Calculated properties

With DFT (r2SCAN), we obtain for the 193Ir Mössbauer spectrum of Sc2IrSn (space group P4/mmm) an isomer shift (IS) at the Ir site relative to Ir metal of 1.29 mm/s. Calculations on the 193Ir Mössbauer resonance in YHfIrO6 (space group P-31c) with DFT (r2SCAN) yield an isomer shift (IS) at the Ir site relative to Ir metal of -0.20 mm/s. With DFT (r2SCAN), we obtain for the 193Ir Mössbauer resonance in WNi2Ir (space group Pmmn) an isomer shift (IS) at the Ir site relative to Ir metal of 1.32 mm/s. Calculations on the 193Ir Mössbauer resonance in Zr7Ir2Te2 (space group Imm2) with DFT (r2SCAN) yield an isomer shift (IS) at the Ir site relative to Ir metal of 2.70 mm/s.